First-principles data

Mg2LaCa (P4/mmm) by r²SCAN -> Drude plasma energy ħΩ_p 3.43 eV, Fermi velocity v_F (rms) 3.87 ×10⁵ m/s, product of resistivity and mean free path 17.7 ×10⁻¹⁶ Ω m², minimum plasma energy ħω_p 2.99 eV, Drude plasma energy (maximum over directions) 3.64 eV, figure of merit ρλ along the optimal transport axis 15.9 ×10⁻¹⁶ Ω m²